WC run on MgZnTe2 in P-4m2 (remark: doubtful: it includes the strain energy of another functional's geometry) finished: enthalpy of mixing ΔH_mix from the F-43m end members ZnTe and MgTe = 19.91 meV per atom